Simulation summary

Compound & Symmetry & Functional & Remark & Electron effective mass [m0] \\
\hline
In2Ga2S3Te & Cm & r²SCAN+D3(BJ) & - & 0.19 \\
ZrSiC$_2$ & #186 & vdW-DF2 & - & 0.56 \\
TePBr & P3m1 & r²SCAN+D3(BJ) & - & 0.27 \\
Mg$_4$SSe$_2$Te & #12 & LMBJ & doubtful & 0.32 \\
Cs2KLa3Te3Se3 & P1 & r2SCAN meta-GGA & doubtful & 0.64 \\
InAlRaBr$_6$ & #146 & SOGGA & - & 1.05 \\
chalcopyrite ZnSiN$_2$ & - & DFT (PBEsol) & - & 0.35 \\
SrCaBi4O8 & Cm & HSE06+D3(BJ) & - & 0.42 \\